Calculated properties

- gas-phase ion-pair formation e⁻ + SiCl(OMe)2 → Si(OMe)2⁺ + Cl⁻ + e⁻: CCSD(T)//ωB97X-D3(BJ) (remark: not checked against measurements) minimum energy thermochemically required for the reaction at 0 K 7.74 eV
- amorphous InGaZnO4 generated with a cooling rate of 270 K/ps, O atom (bonded to 2 In and 1 Ga; 3.77 Å from the defect) at interstitial H (charge +1; as a hydroxyl; nearest metals Ga at 2.4 Å, In at 2.6 Å, In at 2.8 Å, Zn at 2.9 Å and Ga at 3.1 Å): r2SCAN meta-GGA (remark: not checked against measurements; a learned potential made the glass; without the cell's charged background, about 0.2 eV higher per unit of positive charge; with the core hole its sign may differ) O 1s XPS binding energy shift (initial-state approximation) referenced to the mean of all O sites in the defect-free film -0.30 eV, initial-state ΔBE(O 1s) vs. the same atom without the defect 0.12 eV
- non-crystalline SiO2 with 4.1 surface OH groups per square nanometer, reaction O-H* + RuO4 → O-RuO3(OH)* at a full inhibitor layer of acetic acid (bound by AcOH + OH* → C2H3O2* + H2O; 3.4 per nm²), 1.45 nm² supercell: r2SCAN+rVV10 (remark: one patch of a glass that a learned potential made; the slab has a lower form) reacting H-O distance at the transition state (shorter of two) 1.08 Å, longer reacting H-O distance at the transition state 1.37 Å, Ru–O distance between the reacting atoms in the transition state 2.39 Å
- oxidation of the Ge–Si bond in the SiGe cluster model Ge(OH)2F-SiH3 by H2O2 in aqueous solution, multistep oxidation in 1 M etchant with 3 extra explicit solvent waters: PBE0-D3(BJ)/SMD//B3LYP-D4 (remark: this method missed its lab check) ΔG(separated reactants → reactant complex) at 25 °C 16.8 kJ/mol, IM1 Gibbs energy minus the sum of the isolated reactant Gibbs energies (bond unbroken, T = 25 °C) 32.4 kJ/mol, ΔG‡ of the second TS (Ge–Si scission with H transfer, 25 °C) measured from the separated reactants 40.3 kJ/mol, relative Gibbs free energy of intermediate 2 at 25 °C (bond broken and not replaced, separated reactants = 0) -13.3 kJ/mol, Gibbs energy of the third intermediate relative to the separated reactants (with the bond broken and nothing in its place, 25 °C) -25.2 kJ/mol, Gibbs energy of the fourth transition state relative to the separated reactants (Ge-O forms, O-O breaks and 3 H transfers, 25 °C) 47.7 kJ/mol
- Si(100)-(2×1) with H-Si-Si-H surface dimers (one H per dimer atom), reaction Si-H* + Ru(dmpd)2 → Si-Ru(dmpd)* + Hdmpd (with further changes of bonds; Ru(dmpd)2 = bis(2,4-dimethylpentadienyl)ruthenium), 1.18 nm² supercell: r2SCAN+rVV10 (remark: this method missed its lab check on barriers; a lower path may exist; crowded by its periodic images; the saddle may be that of another motion) ΔE‡ (from the adsorbed state) 1.32 eV, ETS relative to the separated reactants 0.75 eV
- gaseous (di-sec-butylamino)silane (SiH3(NsBu2)), C atom (bonded to 3 H and C; C-C 1.52 Å; one of 2 alike), in the isolated-molecule limit: RPBE ΔSCF on r2SCAN+rVV10 geometries C 1s ionization potential (IP, relative to vacuum, aligned to one experimental line) 290.25 eV, C 1s binding energy shift relative to C bonded to 4 H in gas-phase CH4 -0.59 eV
- wurtzite GaN with La on 16.7% of the cation sites, (0001) film at +3% biaxial strain, one quasi-random Ga40La8N48 cell, uniform polarization reversal through the layered hexagonal structure: DFT (PBEsol) (remark: not checked against measurements) polarization switching barrier 335.8 meV per formula unit, energy offset of the reversed-polarization state from the starting state, without dopant migration 4.4 meV per formula unit, ½ΔP on switching, c-axis component 107.9 μC/cm²
- Zr2NiAs2 (P63/mmc), r2SCAN structure: DFT (PBEsol) areal ballistic conductance for transport normal to the (0001) plane 0.166 ×10¹⁵ S/m², areal ballistic conductance for transport normal to the (10-10) plane 0.161 ×10¹⁵ S/m², areal ballistic conductance for transport normal to the (11-20) plane 0.159 ×10¹⁵ S/m², areal ballistic conductance for transport normal to the (10-11) plane 0.162 ×10¹⁵ S/m²
- clean (110) surface of molybdenum, reaction Hhfac → hfac* + H* (by O-H scission; Hhfac = hexafluoroacetylacetone (enol)), 1.12 nm² supercell: rev-vdW-DF2//r2SCAN+rVV10 (remark: r2SCAN+rVV10 missed its lab check on barriers; a lower path may exist) ΔE‡ (from the adsorbed state) 0.87 eV, ETS relative to the separated reactants -2.27 eV
- an isolated pair of neutral S and Hg atoms, lowest electronic state found, positive if the Hg end is positive: scalar-relativistic r2SCAN dipole moment at R = 2.2 Å 4.42 D, dipole moment at R = 2.4 Å 1.40 D
- bare (010) surface of NiSi (space group Pnma, b < a and b < c), surface Ni atom (bonded to H and 4 Si, and to Si of the adsorbate; 0.2 Å above the adsorbate-free surface's top heavy atom) beside intact adsorbed SiH3(NiPr2), coverage 0.89 × 10¹⁴ cm⁻²: PBEsol ΔSCF on r2SCAN+rVV10 geometries (remark: its lab check passed, but had no case like this; the thin slab distorts; the surface is metastable, as it has a lower form) Ni 2p3/2 BE shift from the substrate signal 0.09 eV
- CH2C(C)C(C)CH2 adsorbed on Ru(10-15): RPBE//rev-vdW-DF2 (remark: the same calculation in rev-vdW-DF2 missed its lab check) formation energy (reference species: CH4(g), H2(g)) 7.07 eV
- nitrogen incorporated in place of oxygen in an amorphous oxide of In, Ga and Zn in the atomic ratio 2:3:1, threefold O site in the pristine host, with Ga at 1.87 Å and In at 2.12 and 2.14 Å: DD-PBE0 (remark: a learned potential made the glass; not checked against measurements, and a related check on crystals missed; a single hole may be bound too weakly; one site in one model) effective correlation energy U_eff -0.08 eV
- Bi at the Σ3 (112)[1-10] symmetric tilt grain boundary in fcc Cu, one solute atom per 0.63 nm²: r2SCAN meta-GGA (remark: not checked against measurements) surface segregation energy from a substitutional site in bulk Cu, solute at its most stable site on either fracture surface (negative if bound) -3.14 eV
- SiN(C(CH3)(NCH3))(CH3) adsorbed on Si-terminated MnP-type RhSi(011) (axes b < a < c): rev-vdW-DF2 closest N(ads)–Si(surf) contact 1.86 Å, d_min(Si_ads-Si_surf) 2.41 Å, closest Si(ads)–Rh(surf) contact 2.43 Å, maximum C-N bond length within the adsorbate 1.47 Å, d_C–C of the adsorbed species 1.50 Å, internal N-Si bond length of the adsorbate 1.82 Å
- diffusion of the Al vacancy in bulk CsCl-type NiAl: DFT (PBEsol) (remark: not checked against measurements) migration energy barrier 1.91 eV
- Cu3Al (Pmmn), interstitial Cu, Cu-Cu dumbbell on Cu's site, oriented about ⟨10-1⟩, with the a axis shorter than b: PBEsol + dilute-defect thermodynamics (remark: not checked against measurements) Arrhenius formation energy at 300 °C at exact stoichiometry 3.36 eV, effective formation energy at 300 °C with 0.2 at.% excess Al 3.45 eV, effective formation energy at 300 °C with 0.2 at.% excess Cu 3.26 eV
- sandwich of non-crystalline SiO2 between ruthenium (0001) slabs enriched in oxygen by 1.1 atoms per nm², Ru atom (bonded to 12 Ru at 2.63 to 2.72 Å; 4.2 Å into the electrode from the electrode's outer plane) in a stack: LAK ΔSCF on r2SCAN geometries (remark: atoms' shifts narrowly missed their lab check; one small model of the interface) Ru 3d binding energy relative to gas-phase RuO4 (solid referenced to the Fermi level, gas to the vacuum level) -15.21 eV, Ru 3d binding energy shift relative to the average peak position in the electrode interior 0.01 eV
- gas-phase ion-pair formation e⁻ + CuCp → Cu⁺ + Cp⁻ + e⁻: PBE0-D3(BJ)//ωB97X-D3(BJ) (remark: not checked against measurements) minimum energy thermochemically required for the reaction at 0 K 8.40 eV
- zinc-blende SiGe (F-43m), Mn on Si's site, an ordered alloy, net spin 3 μB at charge 0 and 4 μB at charge -1: HISS (remark: may be a broken-symmetry spin state; such values missed their lab check) vertical PL energy, conduction band electron captured by the defect at q = 0 0.76 eV, vertical photoionization energy for electron emission from charge state -1 0.98 eV, vertical emission energy for radiative capture of a hole by the defect in charge state -1 0.37 eV, vertical photoionization energy for hole emission from charge state 0 0.59 eV
- monoclinic hafnia (P21/c), nearest-neighbor F_O–Vac_O pair, charge -2, spin 1/2, on the O site with 4 Hf at a mean 2.20 Å and the O site with 3 Hf at a mean 2.08 Å, about C1 symmetry, nucleus: Hf with 6 O at 2.06 to 2.32 Å, with the most spin: PBEsol on HSE06 geometries spin-up minus spin-down electron count in the atom's Voronoi cell 0.190 electrons
- VCl5 (P-1): rev-vdW-DF2 (remark: has imaginary modes) atomic volume 24 A^3/atom
- neutral Se atom interacting with a neutral Sn atom in vacuum, μ < 0 if Sn is δ−, lowest-energy electronic solution found: scalar-relativistic r2SCAN dipole moment at R = 0.7 Å -2.72 D, dipole moment at R = 0.8 Å -1.71 D, dipole moment at R = 0.9 Å -1.02 D, dipole moment at R = 1 Å -0.76 D, dipole moment at R = 1.1 Å -0.70 D, dipole moment at R = 1.2 Å -0.69 D
- α-Al2O3(0001), hydroxylated, 15.3 bridging OH groups/nm², reaction O-SiMe3* + ZnEt2 → O-ZnEt* + SiMe3Et (inhibitor's displacement; following O-H* + SiMe3(NMe2) → O-SiMe3* + HNMe2; the grafted Si is bonded to one O of the surface), 1.37 nm² surface cell: transition-state theory on HSE06-D3(BJ)//r2SCAN+rVV10 (remark: not checked against measurements; a lower path may exist) log10 k_ads→TS (k in s⁻¹) at 100 °C -38.4, log10 k_ads→TS (k in s⁻¹) at 200 °C -27.5, log10 k_ads→TS (k in s⁻¹) at 300 °C -20.4, log10 k_ads→TS (k in s⁻¹) at 400 °C -15.4